1. Pt3Rh (space group Pm-3m), at 2 GPa: MS0 calculated E_g 0.00 eV
2. CsCo2P2 (space group I4/mmm), -1.6% uniaxial strain along [001]: revTPSS calculated E_g 0.00 eV
3. MoCuAl (space group P4/nmm): r2SCAN-L calculated E_g 0.00 eV
4. LaCuSn3 (space group I4mm): HSE06 calculated E_g 0.00 eV